Computed values

formula, system, theory, remark, top-interface electron Schottky barrier shift with respect to the unmodified interface [eV]
short-circuited Mo(110)/Pca2_1-Hf0.5Zr0.5O2(001)/Mo(110) heterostructure, "film of 8 cation layers, cation-ordered alloy, lattice-matched bcc Mo, sharp interfaces and one domain, cubic fluorite as the P = 0 reference, first metal plane of the top electrode made of W, P down, away from the top interface", TASK on r2SCAN+rVV10 geometries, not checked against measurements, -0.06